Simulation summary

Compound	Symmetry	Case	Functional	Remark	Electron work function [eV]	measured
Sc3SnO	P4/mbm, No. 127	(101) slab, 12.7-Å-thick slab	HSE06 hybrid DFT	-	2.93	-
V2Mo2Al3	R-3m, No. 166	(0001) slab, 12.3-Å-thick slab	AM05	-	4.14	-
CoNiAs	P-62m	(10-10) surface, 10.4 Å film	AM05	-	4.49	-
CoNi4Cu	P4/mmm, No. 123	(101) slab, 9.6-Å-thick slab	r2SCAN meta-GGA	-	4.49	-
HfTiNiSi2	I-4m2, No. 119	(100) slab, 7.6-Å-thick slab	DFT (PBEsol)	-	4.09	-
TiCoSi4	R-3m, No. 166	(11-20) slab, 9.0-Å-thick slab	r2SCAN meta-GGA	-	4.53	-
Ru4Ni	Immm, No. 71	(001) slab, 13.1-Å-thick slab	HSE06 hybrid DFT	-	4.33	-
ScAl2	P6/mmm, No. 191	(11-20) slab, 6.7-Å-thick slab	DFT (PBEsol)	-	4.26	-
La3Ni7Cu2	C2/m, No. 12	(100) slab, 8.2-Å-thick slab	r2SCAN+rVV10	-	3.46	-
BaPt2Ga2	-	(100) film, ~9 Å thick	r2SCAN meta-GGA	-	3.38	-
Te	Pm-3m, No. 221	(001) slab, 9.5-Å-thick slab	r2SCAN meta-GGA	doubtful	4.47	Te (A8, P3121): work function = 4.76 eV (photoelectric)
Rh	-	(001) slab, 17.0-Å-thick slab	DFT (PBEsol)	-	5.20	Rh (Fm-3m): work function = 4.81 eV (apparent Richardson value, uncorrected for temperature dependence, thermionic emission)
Pt2Cu	I4/mmm, No. 139	(001) slab, 11.2-Å-thick slab	r2SCAN meta-GGA	-	5.73	-
AgCu5Zn4	P4/mmm, No. 123	(101) slab, 8.6-Å-thick slab	DFT-LDA	-	4.53	-
Ti2NbCN2	I4mm, No. 107	(110) slab, 10.7-Å-thick slab	r2SCAN+SOC	-	3.09	-
IrB2	Pmmn	(100) surface, 7.8 Å film	rVV10	-	5.32	-
Po	Pm-3m	(311) surface, 8.0 Å film	HSE12	-	4.33	-
ZrTiGeSi3	C2	(100) surface, 6.5 Å film	r2SCAN meta-GGA	-	4.13	-
LaScP2	-	(11-20) film, slab thickness of about 12 Å, surface indexed in the ordered cell	HSE06 hybrid DFT	-	3.75	-
Ca2PdAu	P21/m, No. 11	(010) slab, 4.5-Å-thick slab	DFT (PBEsol)	-	3.20	-
Sc5ZrRh6	Cmmm, No. 65	(010) slab, 20.2-Å-thick slab	DFT (PBEsol)	-	3.97	-
IrPt3	P4/nmm, No. 129	(100) slab, 4.1-Å-thick slab	r2SCAN meta-GGA	-	5.21	-
BaY2O2	I4/mmm	(101) surface, 7.7 Å film	DFT-LDA	-	1.71	-
Mg4In4Sn	I4/mmm, No. 139	(001) slab, 6.6-Å-thick slab	v2-sregTM	-	4.03	-
Ta3MoSi2	Fmm2	(110) surface, 8.7 Å film	DFT-LDA	-	4.02	-
Ag5Se	P-62m	(10-10) surface, 17.5 Å film	DFT (PBEsol)	-	5.04	-
In2Ga4Te3S3	-	Sb substituting for Te (next to 1 Ga and 2 In) in a sheet, 11.1% Sb	r2SCAN meta-GGA	doubtful	5.48	-
CaCuPtGe2	I-4m2, No. 119	(100) slab, 6.3-Å-thick slab	rev-vdW-DF2	-	4.10	-
NbNi2	I4/mmm	(001) surface, 11.7 Å film	r2SCAN+rVV10	-	5.19	-
Zr2BN	Cmcm, No. 63	(100) slab, 8.3-Å-thick slab	vdW-DF	-	3.13	-
Cr3N	P6322, No. 182	(11-20) slab, 9.2-Å-thick slab	HSE06 hybrid DFT	-	3.57	-
TiRuSi	Pnma, No. 62	(010) slab, 3.9-Å-thick slab	r2SCAN+D3(BJ)+SOC	-	4.34	-